First-principles data

AlIn5As6 in P31m, No. 157, (10-10) surface, 6.4 Å thick layer by DFT-PBEsol => electron affinity (EA) 4.27 eV
Pd in Fm-3m by DFT (LDA) => mean density of states in a window of roughly ±0.2 eV centred on EF 2.269 states/eV per atom, average Fermi velocity 2.900 10⁵ m/s
Ba2CdSb2 in Cmc21 by DFT-r2SCAN => enthalpy of formation -1.08 eV per atom
Pd3Sn4 in R-3m, (10-11) surface, 3.7 Å film by DFT-r2SCAN => mean distance to the closest neighbouring atom 2.617 angstrom, film thickness (nucleus to nucleus) 1.799 angstrom, smallest interatomic separation 2.596 angstrom